DFT results

B19 IrMo | r²SCAN | formation energy: -0.34 eV atom⁻¹
Ba2Si5N8 (112) (Pmn21, orthorhombic) | r²SCAN (remark: may be polar) | surface formation energy: 1.91 J/m^2
SrCs2GeO4 (P21/c, monoclinic) | r²SCAN | compression modulus: 46 GPa
Sc3O (P6322) | r²SCAN (remark: the magnetic order is undecided) | highest magnetic moment on any atom: 0.21 μ_B | μ_0M_s: 0.00 T | magnitude of the spin polarisation P at the Fermi energy: 0.00 % | energy gain of the FM state over the most stable alternative spin configuration: -4 meV per magnetic atom
Cs4Hg3Zn3Si2Se12 (C2/c) | r²SCAN | total magnetic moment per atom: 0.00 μ_B/atom
ZnO (P42/mnm, tetragonal), temperature: 300 | Boltzmann equation in PET-MAD, on a structure that the potential relaxed and DFT didn't | direction-averaged lattice thermal conductivity at room temperature from the phonon BTE with a machine-learning interatomic potential: 28.46 W/mK | κL along the highest-κL direction (BTE, MLIP, 300 K): 33.30 W/mK | lowest directional lattice thermal conductivity at room temperature from the Boltzmann transport equation with a machine-learning interatomic potential: 26.05 W/mK | ratio of κL along the most conductive direction to that along the least conductive at room temperature (Boltzmann transport, ML interatomic potential): 1.28 | mean lattice contribution to the thermal conductivity at room temperature with all elements monoisotopic (Boltzmann equation, machine-learnt potential): 30.57 W/mK | mode-averaged relative phonon linewidth ⟨Γ/ω⟩ (MLFF + BTE, 300 K): 1.40 %; vs experiment: ZnO (hexagonal, P63mc): thermal conductivity 54 W/(m K) (300 K, mean over crystal axes)
rhombohedral GeSe | r2SCAN+rVV10 | formation energy: -0.19 eV atom⁻¹; vs experiment: GeSe (Pnma): formation enthalpy -50.3 kJ/mol (298.15 K)
LuS (P-6m2, hexagonal) | r²SCAN | highest magnetic moment on any atom: 0.26 μ_B | μ_0M_s: 0.24 T | magnitude of the spin polarisation P at the Fermi energy: 8 % | energy gain of the FM state over the most stable alternative spin configuration: 5 meV per magnetic atom
ZnMg2S3 (Cc, monoclinic) | r²SCAN | V/N: 21.6 Å³ per atom
MnGeP2 chalcopyrite (101) | r²SCAN (remark: may be polar) | surface formation energy: 1.18 J/m^2
NiMgO2 (I41/amd, tetragonal), temperature: 300 | Boltzmann equation in PET-OMat, on a structure that the potential relaxed and DFT didn't | κC/(κP + κC) at room temperature (phonon BTE, ML potential): 2.11 % | 4-phonon scattering normalised by total scattering for heat-transporting modes at room temperature (phonon Boltzmann equation, MLFF): 6.6 % | phonon mean-free-path at a normalised accumulated thermal conductivity of 0.5 at room temperature (Peierls–Boltzmann equation, ML interatomic potential): 275.7 nm | κL along a at room temperature (MLIP, BTE): 27.35 W/mK | κ_lat along the b axis at room temperature from the phonon Boltzmann equation with a machine-learned potential: 27.35 W/mK | lattice contribution to the c-axis thermal conductivity at room temperature from Boltzmann transport theory with a machine learning potential (MLP): 25.80 W/mK
Nb4Ti5Al2Li4O25 (P1, triclinic) | r²SCAN | static k value: 34.4